GaSb/In0.0625Al0.9375As on AlAs0.55Sb0.45(110) was studied in HSE06+SOC, where its conduction band step from the first layer to the second layer equals 0.0808 eV, its valence band step from the second layer to the first layer equals 1.31 eV, its calculated Eg(first layer) equals 0.397 eV and its calculated Eg(second layer) equals 1.79 eV.